DFT results

unsupported 6-cation-layer Hf<sub>0.5</sub>Zr<sub>0.5</sub>O<sub>2</sub> (101) slab cleaved from the tetragonal P42/nmc phase, indexed on a 3.6 × 3.6 × 5.2 Å cell, Hf and Zr in alternate planes, bare, doped with 2 Nd for Hf and 1 O vacancy per 45 Å² cell, dopants in the second cation layer by r²SCAN+rVV10 (remark: this method missed its lab check; the doped film is only metastable; includes the doped film's leaving its phase with the dopants in the middle) => segregation energy relative to the film centre, negative if favourable -0.123 eV per Nd